Calculated properties

Calculations on a nearest-neighbor F$_\text{i}$–N$_\text{C}$ pair in 4H-CSi (4H polytype, charge +1, spin 1/2, on the quasi-cubic site of C, about Cs symmetry, nucleus: C with 4 Si at 1.88 to 1.92 Å, 3.12 Å from the atom with the most spin, mean of 2 alike) with HSE06 (remark: this charge is never the stable one) yield an isotropic ¹³C hyperfine coupling a of 3.38 MHz, an axial ¹³C hyperfine coupling b (A∥ = a + 2b) of 1.51 MHz, a net spin on the atom (in its Voronoi cell) of 0.011 electrons, a net s spin on the atom (in its PAW sphere) of 0.001 electrons and a net p spin on the atom (in its PAW sphere) of 0.006 electrons. Calculations on a nearest-neighbor H$_\text{i}$–C$_\text{O}$ pair in α-Al$_{2}$O$_{3}$ (charge 0, spin 1/2, about C1 symmetry, nucleus: C with 1 H at 1.09 Å and 4 Al at 1.96 to 2.08 Å, part of the defect and with the most spin) with PBEsol on HSE06 geometries yield an isotropic ¹³C hyperfine coupling a of 44.1 MHz, an axial ¹³C hyperfine coupling b (A∥ = a + 2b) of 62.6 MHz and a net spin on the atom (in its Voronoi cell) of 0.611 electrons. With DD-PBE0 on HSE06 geometries, we obtain for interstitial C in wurtzite AlN [P63mc] (charge +1, spin 1/2, about Cs symmetry, nucleus: C with 1 N at 1.24 Å and 2 Al at 1.95 to 1.96 Å, part of the defect, 1.24 Å from the atom with the most spin) an isotropic ¹³C hyperfine coupling a of -18.4 MHz, an axial ¹³C hyperfine coupling b (A∥ = a + 2b) of 33.9 MHz and a net spin on the atom (in its Voronoi cell) of 0.272 electrons. Calculations on a Mg$_\text{C}$ center in diamond (C) (charge 0, spin 1, about C3v symmetry, nucleus: C with 4 C at 1.53 to 1.55 Å, 2.3 Å from the atom with the most spin, mean of 9 alike) with HSE06 yield an isotropic ¹³C hyperfine coupling a of 13.2 MHz, an axial ¹³C hyperfine coupling b (A∥ = a + 2b) of 2.48 MHz, a net spin on the atom (in its Voronoi cell) of 0.036 electrons, a net s spin on the atom (in its PAW sphere) of 0.004 electrons and a net p spin on the atom (in its PAW sphere) of 0.024 electrons. With r²SCAN on HSE06 geometries, we obtain for C on N's site next to interstitial O in β-Si3N4 [P63/m] (charge +2, spin 1/2, on the N site with 3 Si at a mean 1.73 Å, about C1 symmetry, nucleus: C with 1 O at 1.38 Å, 1 N at 1.46 Å and 1 Si at 1.85 Å, part of the defect and with the most spin) (remark: in a test radical the isotropic part was over 25% off the all-electron value) an isotropic ¹³C hyperfine coupling a of 182 MHz and an axial ¹³C hyperfine coupling b (A∥ = a + 2b) of 80.4 MHz. With r²SCAN on HSE06 geometries, we obtain for a C$_\text{O}$ center in polar orthorhombic HfO$_{2}$ [Pca2$_{1}$] (charge +3, spin 1/2, on the O site with 4 Hf at a mean 2.18 Å, about C1 symmetry, nucleus: C with 2 O at 1.39 Å and 3 Hf at 2.25 to 2.74 Å, part of the defect and with the most spin) (remark: the electron may be partly the host's own; in a test radical the isotropic part was over 25% off the all-electron value) an isotropic ¹³C hyperfine coupling a of 135 MHz and an axial ¹³C hyperfine coupling b (A∥ = a + 2b) of 67.8 MHz. Calculations on a nearest-neighbor C$_\text{i}$–C$_\text{Si}$ pair in Si (charge -1, spin 1/2, about C2v symmetry, nucleus: C with 1 C at 1.44 Å and 2 Si at 1.89 Å, part of the defect and with the most spin) with HSE06 yield an isotropic ¹³C hyperfine coupling a of 69.0 MHz, an axial ¹³C hyperfine coupling b (A∥ = a + 2b) of 54.3 MHz, a net spin on the atom (in its Voronoi cell) of 0.603 electrons, a net s spin on the atom (in its PAW sphere) of 0.020 electrons and a net p spin on the atom (in its PAW sphere) of 0.303 electrons.